Experimentally, unstrained V2O5 (Pmmn) has a band gap of 2.34 eV. Calculations on vanadia (V2O5) [P-1, No. 2] (under biaxial strain of +1% in the (100) plane) with DFT-HSE06 yield a calculated band gap of 3.12 eV. With DFT-PBE, we obtain for ZrTaSiGe [Pmm2, No. 25] (external pressure of 16 GPa) a calculated band gap of 0.00 eV.